Simulation summary

TaIr (I4_1/amd, No. 141) by DFT-PBEsol -> elastic Debye temperature 300.9 K
NbPt6Ni2 (C2/m, No. 12) by DFT-r2SCAN -> density of states within about 0.2 eV of the Fermi level 0.922 states/eV per atom
Sr3SiO (Pnma, No. 62) by DFT-PBEsol -> formation energy -1.39 eV per atom
Au4Cu2Zn3 (C2/m, No. 12), (001) facet, 17.7 Å thick by DFT-PBEsol -> calculated band gap 0.00 eV
Hf2ZrC2N (P3m1, No. 156) by DFT (LDA) (remark: doubtful: it includes the strain energy of another functional's geometry) -> formation energy -1.54 eV per atom
Au6Ag5Cu (Immm) by DFT-r2SCAN -> volume 16.9 Å³ per atom
NiO2, S_O in a sheet, 1-in-24 replacement by r2SCAN+rVV10 -> substitution energy 1.15 eV
VCl3 (P-31m, No. 162), sheet, thickness of 2 layers by r2SCAN+D3(BJ) -> largest spin moment on one atom 1.815 μB
YbHgSn (P6_3mc, No. 186), (11-20) facet, 9.6 Å thick by DFT-HSE06 (remark: doubtful: it includes the strain energy of another functional's geometry) -> surface energy 0.80 J/m²
CrPtPdNi (F222, No. 22), Ni_Pt (q = 0), 32-site supercell by DFT-r2SCAN (remark: doubtful) -> density of states within about 0.4 eV of the Fermi level 0.955 states/eV per atom, net spin moment of the cell 0.001 μB, largest spin moment on one atom 3.140 μB
Al5PSb4 (I-4, No. 82) by DFT-PBEsol -> bulk modulus 59 GPa
BaSrSi (F-43m), (110) surface, 13.6 Å film by DFT-PBEsol (remark: doubtful) -> work function 2.64 eV
SrAg2SeTe (P3m1, No. 156), (11-20) facet, 4.5 Å thick by DFT-HSE06 -> calculated band gap 2.26 eV
IrAl2 (P-62m, No. 189), (10-10) facet, 6.1 Å thick by DFT-PBEsol -> work function 4.67 eV
Tl3OAt (P63/mmc), (11-20) surface, 10.8 Å film by DFT-r2SCAN -> ionization potential 4.94 eV
anticotunnite Mg2Si, Ba_Mg (12-fold site), 1-in-16 replacement by DFT-PBEsol -> substitution energy 0.61 eV
CaNi4Si2 (I4/mcm, No. 140), (101) facet, 10.1 Å thick by MGGAC (remark: doubtful: the cells may differ in a second way, such as a distortion that only some of them made, so their differences needn't come from the stated change) -> work function 3.62 eV
ZrFePd4 (F-43m, No. 216) by PET-OMat-S (machine-learned potential) -> volume 16.7 Å³ per atom
Ba2GaAsP (Pmmn), (100) surface, 6.4 Å film by DFT-r2SCAN -> density of states within about 0.2 eV of the Fermi level 0.363 states/eV per atom
HfIrGe (P63mc), neutral Ir vacancy, 36-atom cell by r2SCAN+SOC -> density of states within about 0.4 eV of the Fermi level 0.497 states/eV per atom
MgY2Sc (P4mm, No. 99), V_Y (q = 0) (next to 4 Sc and 8 Y), 32-site supercell by DFT-HSE06 -> density of states within about 0.4 eV of the Fermi level 1.079 states/eV per atom
YGeS (I4/mmm, No. 139), (100) facet, 5.6 Å thick by DFT-HSE06 (remark: doubtful) -> density of states within about 0.2 eV of the Fermi level 0.275 states/eV per atom
LaScPd2 (P4/mmm), (110) surface, 11.9 Å film by r2SCAN+SOC -> surface energy 0.93 J/m²
La6PS5 (C2/m, No. 12) by DFT-HSE06 -> calculated band gap 0.00 eV
AgCd2AlO4 (I-42m, No. 121), (100) facet, 12.6 Å thick by DFT (LDA) (remark: doubtful: it includes the strain energy of another functional's geometry) -> surface energy 1.38 J/m²
PtCu2Al (F-43m, No. 216), (110) facet, 8.4 Å thick by DFT-HSE06 -> work function 4.85 eV
rock-salt InAs (Fm-3m), Cd substituting for In, 1 in 16 by DFT-HSE06 (remark: doubtful: this method may have relaxed the cell to another structure than the given one) -> substitution energy 0.31 eV
Sr3Sn4Sb (I4/mcm), La substituting for Sr (11-fold site), 1 in 12 by r2SCAN+SOC -> density of states within about 0.4 eV of the Fermi level 0.405 states/eV per atom
Ga5N3Se2S (Pmm2) by PET-OMAD-S (machine-learned potential) -> volume 15.6 Å³ per atom
Ca4IrCu (C2/c, No. 15), (001) facet, 8.0 Å thick by vdW-DF3-opt1 (remark: doubtful: it includes the strain energy of another functional's geometry) -> surface energy 0.79 J/m²
As2Se3 (C2/m, No. 12), Te_As (6-fold site), 1-in-12 replacement by rVV10 -> calculated widest gap near the Fermi level 0.318 eV, calculated gap between filled and empty levels 0.000 eV [observed: undoped As2Se3 (amorphous): optical gap 1.76 eV (Tauc plot)]
Ba3Sr5S8 (Amm2, No. 38) by DFT-HSE06 -> volume 29.4 Å³ per atom